Calculated properties

[DFT (r2SCAN)] zircon-type ZrSiO4, Be_Zr: Bader charge of the Be atom (defect charge +2) = 1.78 e, Bader charge of the Be atom (defect charge -2) = 1.78 e